Calculated properties

cubic ordered CdTe<sub>0.75</sub>Se<sub>0.25</sub> (space group P-43m) was studied in r²SCAN, where its root mean square displacement (RMSD) of selenium atoms along a single axis at 0 K equals 4.6 pm, its root mean square displacement (RMSD) of selenium atoms along a single axis at 300 K equals 12.3 pm, its root mean square displacement (RMSD) of cadmium atoms along a single axis at 0 K equals 4.7 pm, its root mean square displacement (RMSD) of cadmium atoms along a single axis at 300 K equals 14.4 pm, its root mean square displacement (RMSD) of tellurium atoms along a single axis at 0 K equals 4.2 pm and its root mean square displacement (RMSD) of tellurium atoms along a single axis at 300 K equals 12.5 pm.